{"formula": "K₇NaSe₄", "sg": "P4̄3m, no. 215", "xc": "PET-OMAD-S (machine-learned potential)", "transverse wave speed c_T in a polycrystalline solid [km s⁻¹]": 1.785, "elastic Debye temperature θ_D [K]": 181.1}
{"formula": "Na₂HgTe₂", "sg": "P2₁/m, no. 11", "case": "on the lattice of In2HgTe2", "xc": "GGA-PBEsol", "average distance from each atom to its closest neighbor [Å]": 3.069, "average of the 6 shortest interatomic distances from the Na site [Å]": 3.211}
{"formula": "B1 calcium selenide", "case": "+0.5% uniaxial strain along [111]", "experiment": "unstrained CaSe (NaCl structure, Fm-3m): band gap = 3.85 eV (2 K, indirect, X-Gamma)", "xc": "r²SCAN", "calculated VBM–CBM gap [eV]": 2.52}
{"formula": "rubidium ozonide", "sg": "P2₁, no. 4", "xc": "HSE", "remark": "doubtful: it relaxed to a cell whose proportions differ from the given one's by over 8%", "formation enthalpy [eV atom⁻¹]": -0.36}
{"formula": "MgZnSe₂", "sg": "R3̄m, no. 166", "xc": "GGA-PBEsol", "polycrystalline shear modulus in the Voigt-Reuss-Hill approximation [GPa]": 35.49, "aggregate Young's modulus Y (VRH) [GPa]": 91.68, "second-order elastic constant C11 [GPa]": 124.6, "second-order elastic constant C12 [GPa]": 51.95, "second-order elastic constant C13 [GPa]": 43.21}
{"formula": "MgHgZnTe₃", "sg": "P2, no. 3", "xc": "GGA-PBEsol", "mean atomic volume [Å³ per atom]": 28.3}
{"formula": "IrNiSi₂", "sg": "Pmm2, no. 25", "xc": "r²SCAN+rVV10+SOC", "mean atomic volume [Å³ per atom]": 12.4}
{"formula": "K₆F₄BrCl", "sg": "C2/m, no. 12", "xc": "GGA-PBEsol", "remark": "doubtful", "reciprocal of the direction-averaged inverse hole effective mass [m_0]": 1.598}